| crystal | symmetry | system | functional | remark | result | expt. |
|---|---|---|---|---|---|---|
| monoclinic F$_{6}$Ga$_{2}$Mn(010) | C2/c, monoclinic | terminated by 2 F, with 2 F and 2 Ga beneath, from the bulk band edges | HSE | - | electron affinity 2.6 eV | - |
| 3C-carborundum | - | tungsten on the silicon site ($\mathrm{W_{Si}}$) | DD-RSH-CAM | - | (2+/+) charge transition level above the VBM 1.16 eV; (2+/+) charge transition level below the CBM 1.30 eV; (+/0) charge transition level above the VBM 1.78 eV; (+/0) charge transition level below the CBM 0.68 eV | SiC (4H, P63mc): defect level below the conduction band = 1.45 eV (for W, deep donor (+/0), approximate optical photoionization threshold, photo-induced absorption threshold) |
| orthorhombic hafnium dioxide (HfO$_{2}$) | Pca2$_{1}$, orthorhombic | magnesium–tantalum defect pair ($\mathrm{Mg_{Hf}}$–$\mathrm{Ta_{Hf}}$) | HSE | some electrons of Mg_Hf–Ta_Hf(-6) may be the host's own; Mg_Hf–Ta_Hf(-6) may not be converged | total magnetization for charge state q = -6 1 μ_B | - |
| Zr$_{1.5}$Ta$_{0.5}$Si | I4/mcm, tetragonal | disordered solid solution | r²SCAN | - | volume per atom 18 Å³ per atom | - |
| monoclinic thallium(I) tellurite (Tl$_{2}$TeO$_{3}$) | P2$_{1}$/c, monoclinic | - | r2SCAN+rVV10 | - | monolayer ionization energy 5.21 eV; monolayer electron affinity χ 1.93 eV; vertical distance between the top and bottom atoms of a layer 3.50 Å; centre-to-centre layer separation in the crystal 5.51 Å; minimum interlayer atom–atom distance 2.94 Å | - |
| orthorhombic distrontium diphosphate (Sr$_{2}$P$_{2}$O$_{7}$) | Pnma, orthorhombic | (011) face, Sr-terminated, with O beneath | r²SCAN | - | azimuthally averaged tensile surface stress -0.3 N/m | - |
| zinc telluride (ZnTe) | - | hydrogen interstitial defect ($\mathrm{H_{i}}$) | HSE | - | (+/-) charge transition level above the VBM 1.16 eV; (+/-) charge transition level below the CBM 1.16 eV | - |
| HP2-silicon(IV) sulfide(100) | - | terminated by half a layer of Si, with 0.5 S (out of 2 S), 1.5 S (out of 2 S), half a layer of Si and S beneath | r²SCAN | - | outward relaxation of surface Si atoms relative to the slab center 0.06 Å | - |